Calculated properties

Formula  System  Theory  Remark  Result
Mg-Zr co-doped wurtzite AlN with 16.7% Mg and 16.7% Zr on the cation sites  (0001) film at 0% biaxial strain, one quasi-random Al32Mg8Zr8N48 cell, single domain  r2SCAN+rVV10  not checked against measurements  C11 306 GPa; C12 140 GPa; C13 122 GPa; C33 233 GPa; C44 98 GPa
In-Lu co-doped wurtzite AlN with 8.33% In and 8.33% Lu on the cation sites  stress-free, one quasi-random Al40In4Lu4N48 cell, single domain  DFT (LDA)  not checked against measurements  C11 342 GPa; C12 142 GPa; C13 118 GPa; C33 320 GPa; C44 98 GPa
wurtzite Al0.75Sc0.25N with La on 16.7% of the cation sites  (0001) film at -2% biaxial strain, one quasi-random Al28Sc12La8N48 cell, single domain  DFT (r2SCAN)  not checked against measurements  C11 225 GPa; C12 135 GPa; C13 114 GPa; C33 246 GPa; C44 55 GPa
wurtzite ZnO with Sc on 4.17% of the cation sites and compensating vacancies on 2.08% of the cation sites  stress-free, one quasi-random Zn45Sc2O48 cell, single domain  DFT (r2SCAN)  not checked against measurements  C11 195 GPa; C12 119 GPa; C13 96 GPa; C33 140 GPa; C44 37 GPa
HfO₂:Sn (Pca2₁, Sn on 6.25% of cation sites)  (111) film at +2% biaxial strain, one quasi-random Hf30Sn2O64 cell, single domain, axis 1 the long one and 3 along the polarization as counted from fluorite  DFT (r2SCAN)  not checked against measurements  C11 202 GPa; C22 374 GPa; C33 370 GPa; C23 104 GPa; C13 31 GPa; C12 67 GPa
polar orthorhombic (Pca21) HfO₂ with La on 6.25% of the cation sites and compensating vacancies on 1.56% of the O sites  (111) film at -3% biaxial strain, one quasi-random Hf30La2O63 cell, single domain, axis 1 the long one and 3 along the polarization as counted from fluorite  DFT (r2SCAN)  not checked against measurements  C11 396 GPa; C22 394 GPa; C33 404 GPa; C23 140 GPa; C13 135 GPa; C12 161 GPa
polar orthorhombic (Pca21) ZrO₂ with In on 6.25% of the cation sites and compensating vacancies on 1.56% of the O sites  (001) film at 0% biaxial strain, one quasi-random Zr30In2O63 cell, single domain, axis 1 the long one and 3 along the polarization as counted from fluorite  DFT (LDA)  not checked against measurements  C11 383 GPa; C22 384 GPa; C33 378 GPa; C23 136 GPa; C13 129 GPa; C12 162 GPa
Zn-Hf co-doped wurtzite Al₀.₆₇Sc₀.₃₃N with 2.08% Zn and 2.08% Hf on the cation sites  stress-free, one quasi-random Al30Sc16HfZnN48 cell, single domain  r2SCAN+rVV10  not checked against measurements  C11 306 GPa; C12 152 GPa; C13 134 GPa; C33 202 GPa; C44 101 GPa
polar orthorhombic (Pca21) Hf₀.₅Zr₀.₅O₂ with Sc on 6.25% of the cation sites and compensating vacancies on 1.56% of the O sites  (001) film at +2% biaxial strain, one quasi-random Hf15Zr15Sc2O63 cell, single domain, axis 1 the long one and 3 along the polarization as counted from fluorite  DFT (r2SCAN)  not checked against measurements  C11 225 GPa; C22 358 GPa; C33 356 GPa; C23 107 GPa; C13 63 GPa; C12 65 GPa
wurtzite Al0.67Sc0.33N with P on 8.33% of the anion sites  stress-free, one quasi-random Al32Sc16P4N44 cell, single domain  hybrid DFT (HSE06)  not checked against measurements  C11 292 GPa; C12 143 GPa; C13 113 GPa; C33 240 GPa; C44 90 GPa
Mg-doped wurtzite ZnO with Mg on 8.33% of cation sites  stress-free, one quasi-random Zn44Mg4O48 cell, single domain  hybrid DFT (HSE06)  not checked against measurements  C11 212 GPa; C12 119 GPa; C13 104 GPa; C33 214 GPa; C44 44 GPa
wurtzite Al0.75Sc0.25N with La on 8.33% of the cation sites  (0001) film at +3% biaxial strain, one quasi-random Al32Sc12La4N48 cell, single domain  DFT (r2SCAN)  not checked against measurements  C11 241 GPa; C12 112 GPa; C13 115 GPa; C33 179 GPa; C44 97 GPa